Computed values

AgInSn (Ima2, orthorhombic); DFT-r2SCAN; density of states within about 0.4 eV of the Fermi level: 0.380 states/eV per atom; energy of mixing from AgIn2 and AgSn2 in the I4/mcm structure: -6.167 meV/atom
Bi4PdRh (P2/m, monoclinic); MS-B86bl; density of states within about 0.4 eV of the Fermi level: 0.298 states/eV per atom
ZrTa3Si4Te4 (I4mm, tetragonal), (001) biaxial strain, ε = -1.2%; GAM; density of states within about 0.4 eV of the Fermi level: 0.389 states/eV per atom
HfV2Mn (Immm, orthorhombic); DFT-r2SCAN; density of states within about 0.4 eV of the Fermi level: 0.982 states/eV per atom; highest zone-centre vibration of the computed cell: 272.4 cm⁻¹
Sc8Zr2MgZn (I4/mmm, tetragonal); MS-PBEl; density of states within about 0.4 eV of the Fermi level: 1.274 states/eV per atom
WNi3Zn2 (P4/mmm, tetragonal); DFT (LDA); density of states within about 0.4 eV of the Fermi level: 0.538 states/eV per atom
Mn2NiPt9 (P-3m1), +2.4% biaxial strain in the (0001) plane, other dimensions held; DFT-PBEsol; density of states within about 0.4 eV of the Fermi level: 1.131 states/eV per atom; spin polarisation near the Fermi level: -2.28 %; largest spin moment on one atom: 3.829 μB; energy relative to the unstrained cell: 28.00 meV/atom; mean in-plane stress, positive in tension: 12.08 GPa
Hf4Ta4Se3S (I4mm, tetragonal); HSE06+D3(BJ); density of states within about 0.4 eV of the Fermi level: 0.374 states/eV per atom
Y2Hf2RuIr3 (I4mm); DFT-r2SCAN; density of states within about 0.4 eV of the Fermi level: 0.429 states/eV per atom; highest zone-centre vibration of the computed cell: 208.8 cm⁻¹; energy of mixing from YHfIr2 and YHfRu2 in the P4/mmm structure: -22.39 meV/atom
LaZn (R-3m, rhombohedral); DFT-r2SCAN; density of states within about 0.4 eV of the Fermi level: 0.930 states/eV per atom
Sn7C (P-43m, cubic); DFT-r2SCAN; density of states within about 0.4 eV of the Fermi level: 0.322 states/eV per atom; energy of mixing from C and Sn in the Fd-3m structure: 411.4 meV/atom
Y3Sb2Se (C2/m, monoclinic); OFR2; density of states within about 0.4 eV of the Fermi level: 0.317 states/eV per atom